First-principles data

Calculations on the (110) facet of cesium potassium iridium fluoride Cs<sub>2</sub>KIrF<sub>6</sub> [Fm-3m] (film 9.6 angstroms in thickness) with optPBE-vdW yield a CBM depth below vacuum of 2.6 eV.

With DFT (r2SCAN), we obtain for the CdZn<sub>4</sub>S<sub>4</sub>Se (100) surface [I-4m2] (film 7.8 angstroms in thickness) a CBM depth below vacuum of 3.7 eV.

With DFT (LDA), we obtain for a 2D sheet of tungsten telluride WTe<sub>2</sub> a CBM depth below vacuum of 4.0 eV.

Calculations on a 2D sheet of ScSb<sub>3</sub>Se<sub>4</sub>Te<sub>2</sub> [Cm] (number of layers: 1) with r²SCAN+D3(BJ) (remark: doubtful) yield a CBM depth below vacuum of 4.7 eV.